Calculated properties

formula; space group; functional; result
La3NiZn3; Imm2; r²SCAN; "interband ε_2 at 0.5 eV 92; interband ε_2 at 0.75 eV 60; interband ε_2 at 1 eV 46; interband ε_2 at 1.25 eV 35; interband ε_2 at 1.5 eV 25; interband ε_2 at 2 eV 17"
SrCuSn; Imm2; r²SCAN; electronic density of states N(E_F) with SO coupling 0.39 per eV per atom
Ta2PtS7; C2/m; r²SCAN+rVV10; "shortest S–S distance 2.33 Å; d_NN(Pt–S) 2.36 Å; d_NN(Ta–S) 2.37 Å"
LaPdAuAl2; P4/nmm; r²SCAN; "visible transmittance T_vis at a film thickness of 10 nm 33 %; bandwidth of hyperbolic dispersion 0.00 eV; ⟨ε_2^inter⟩ (800–2500 nm) 34"